- C7H8O3 (P-1): r2SCAN+rVV10 number of electrons in occupied 2p states per C atom 2.7, DOS-weighted average of E − E_VBM over occupied C 2p states -5.30 eV, number of electrons in occupied 1s states per H atom 0.7, DOS-weighted average of E − E_VBM over occupied H 1s states -5.68 eV, number of electrons in occupied 2p states per O atom 4.4, DOS-weighted average of E − E_VBM over occupied O 2p states -4.59 eV
- GaPt5Fe4 (P4/mmm): DFT (r2SCAN) number of electrons in occupied 3d states per Fe atom 6.5, mean energy of the filled iron 3d states measured from the Fermi level -3.35 eV, number of electrons in occupied 5d states per Pt atom 9.0, mean energy of the filled platinum 5d states measured from the Fermi level -3.93 eV, number of electrons in occupied 4s states per Ga atom 1.0, mean energy of the filled gallium 4s states measured from the Fermi level -8.34 eV